Q: What does GGA-PBEsol give for the band of the skeletal bend at Si bonded to C, two O and Si (mixed with the skeletal bend at CH2 bonded to two C; the lower in wavenumber of 2 such; one mode per cell) at the reacting site after the step Si-H* + Si(nPr)(OMe)3 → Si-Si(nPr)(OMe)2* + MeOH on dimerized Si(100) slab (2×1 reconstruction, one terminal H per dimer atom) (1.2 nm² cell) (remark: not checked against measurements; the product may have lower forms; less sure, as it couples to atoms that were held)?
A: The out-of-plane IR intensity per cell is 0.1 km/mol.

Q: What does rev-vdW-DF2 give for the band of the antisymmetric Si-C stretch of CH3 bonded to Si (mixed with the rock of CH3 bonded to Si; skeletal bend at Si bonded to two C, N and O; one mode per cell) at the reacting site after the step O-H* + SiMe2(NMe2)2 → O-SiMe2(NMe2)* + HNMe2 on α-cristobalite SiO2(101) with 4.9 single silanols per nm² (1.6 nm² cell) (remark: not checked against measurements; the product may have lower forms)?
A: The out-of-plane IR intensity per cell is 7.3 km/mol.